{"formula": "monoclinic LiAsSe2(110)", "sg": "C2/m", "case": "10.8 Å thick layer", "xc": "r²SCAN", "remark": "doubtful: the cells may differ in a second way, such as a distortion that only some of them made, so their differences needn't come from the stated change", "electron affinity χ [eV]": 4.26}
{"formula": "rock-salt ScN", "sg": "Fm-3m", "case": "(001) surface, 15.8 Å film", "xc": "r²SCAN", "electron affinity χ [eV]": 3.36}